DFT results

r²SCAN+SOC gives tetragonal NbW₈ (100) (I4/mmm, tetragonal) (19.0 Å thick) (remark: doubtful: it includes the strain energy of another functional's geometry) a surface energy of 4.36 J/m2. DFT (PBEsol) gives tetragonal SrIrCoSi₂ (100) (I4̄m2, tetragonal) (4.0 Å thick) a surface energy of 1.73 J/m2. DFT (PBEsol) predicts that rhombohedral Cu₆Al (0001) (R3̄m, rhombohedral) (14.3 Å thick) has a surface energy of 1.68 J/m2. r2SCAN meta-GGA predicts that tetragonal TiVMoCo (110) (P4mm, tetragonal) (6.4 Å thick) has a surface energy of 2.49 J/m2. SevenNet-l3i5 (machine-learned potential) gives the (001) surface of CaIrInGa2Al (Pmma) (14.2 Å film) a surface energy of 0.50 J/m2. WC gives tetragonal Hf₈Sn (101) (I4/mmm, tetragonal) (7.8 Å thick) (remark: doubtful: it includes the strain energy of another functional's geometry) a surface energy of 2.04 J/m2. PET-OMat-S (machine-learned potential) gives hexagonal NbIrIn (101̄0) (P6̄2m, hexagonal) (6.7 Å thick) a surface energy of 1.83 J/m2. HSEsol predicts that orthorhombic Nb₈Fe (001) (Fmmm, orthorhombic) (6.8 Å thick) (remark: doubtful: it includes the strain energy of another functional's geometry) has a surface energy of 2.31 J/m2. r2SCAN meta-GGA gives the (100) surface of Ag2InBS4 (I-4) (13.9 Å film) a surface energy of 0.69 J/m2. r2SCAN meta-GGA gives tetragonal Hf₂WSi₂ (100) (P4/mbm, tetragonal) (13.2 Å thick) a surface energy of 2.74 J/m2. BLYP gives orthorhombic Cu₂GeSSe₂ (100) (Cmc2₁, orthorhombic) (17.3 Å thick) (remark: doubtful: it includes the strain energy of another functional's geometry) a surface energy of 0.10 J/m2. DFT (PBEsol) gives the (11-20) surface of AgCuAl3 (P-3m1) (8.4 Å film) a surface energy of 0.95 J/m2. r2SCAN meta-GGA predicts that the (110) surface of Ti2MoNi (P4/mmm) (4.4 Å film) has a surface energy of 2.21 J/m2. PBEsol+D3(BJ) predicts that cubic AuInSn (110) (F4̄3m, cubic) (11.7 Å thick) (remark: doubtful: it includes the strain energy of another functional's geometry) has a surface energy of 1.03 J/m2. HSE06 hybrid DFT predicts that the (100) surface of Hf4CN (I41md) (11.3 Å film) (remark: doubtful: it includes the strain energy of another functional's geometry) has a surface energy of 2.43 J/m2. r²SCAN+D3(BJ)-ATM predicts that orthorhombic ordered K₀.₂Na₀.₈I (100) (Immm, orthorhombic) (6.9 Å thick) has a surface energy of 0.31 J/m2. DFT-LDA predicts that the (001) surface of IrIn2O6 (Pnnm) (17.4 Å film) (remark: doubtful: it includes the strain energy of another functional's geometry) has a surface energy of 1.55 J/m2. r2SCAN meta-GGA gives cubic ReSeTe (001) (F4̄3m, cubic) (5.1 Å thick) a surface energy of 0.57 J/m2. EAM (force field) predicts that hexagonal ZrPdAg (112̄0) (P6₃/mmc, hexagonal) (7.1 Å thick) has a surface energy of 1.37 J/m2. r²SCAN+D3(BJ)-ATM+SOC predicts that rhombohedral ordered In₀.₂Ga₀.₈P₀.₄Sb₀.₆ (112̄0) (R3m, rhombohedral) (8.4 Å thick) (remark: doubtful: it includes the strain energy of another functional's geometry) has a surface energy of 0.65 J/m2. r2SCAN meta-GGA predicts that tetragonal MgHfZrPd (110) (P4mm, tetragonal) (11.5 Å thick) has a surface energy of 1.65 J/m2. r2SCAN meta-GGA gives the (10-10) surface of SrAu2Cu (R-3m) (7.7 Å film) a surface energy of 0.98 J/m2. TM predicts that tetragonal Ti₂CrZn (110) (P4/mmm, tetragonal) (6.5 Å thick) (remark: doubtful: it includes the strain energy of another functional's geometry) has a surface energy of 2.57 J/m2. DFT-LDA predicts that ReB2-type tungsten diboride (101̄0) (5.0 Å thick) (remark: doubtful: it includes the strain energy of another functional's geometry) has a surface energy of 3.12 J/m2.